Simulation summary

GGA-PBEsol gives trigonal CoFe2Ni [P3m1] (in the CoPd2Ni lattice) a net magnetic moment of 1.9 μB per atom.
vdW-DF2 predicts that a nanosheet of ClINi has a net magnetic moment of 0.7 μB per atom.
GGA-PBEsol gives rhombohedral AgCrSeTe [R3m] ((0001)-plane biaxial strain: +1.5%) a net magnetic moment of 0.8 μB per atom.
r²SCAN gives MnHg4O5 [P3m1] a net magnetic moment of 0.0 μB per atom.
LDA predicts that tetragonal B2CoFe [I-4m2] ((001)-plane biaxial strain: -2.25%) has a net magnetic moment of 0.3 μB per atom.
r²SCAN gives orthorhombic CoO3Sb [Pnma] a net magnetic moment of 0.0 μB per atom.
HSE06 predicts that monoclinic AsBaClMn [Cm] ((001) in-plane biaxial strain of +3.6%, no out-of-plane cell relaxation) has a net magnetic moment of 0.0 μB per atom.
PBE+D3(BJ) gives monoclinic S2Se2VZr [Pm] (+1% uniaxial strain parallel to [001]) a net magnetic moment of 0.2 μB per atom.